## ordered TiP0.5Sb0.5 (No. 194), -2% uniaxial strain along [11-20]
DFT (PBEsol) results
DOS near EF (about ±0.2 eV): 0.350 states/eV per atom
E_strained − E_unstrained: 3.847 meV atom⁻¹
uniaxial stress (+ tensile, − compressive): -3.026 GPa